Simulation summary

Formula  Space group  Functional  Result
Rb2Au3  Immm  r²SCAN  mean ε2 over 800–2500 nm (interband only, no Drude term) 6.4
NaLiMgCl4  Imma  HSE  calculated smallest valence-to-conduction band separation at the same k-point 6.56 eV; calculated SOC-corrected band gap 6.53 eV